Li4HF3 in Pm-3m
functional: r²SCAN+D4
wavenumber of the lowest-lying optical phonon at the Brillouin zone centre (negative if imaginary): 248.4 1/cm
direction-averaged optical dielectric constant: 2.228
long-wavelength refractive index n_∞ averaged over polarisation directions: 1.493
refractive index difference n_e − n_o: 0.000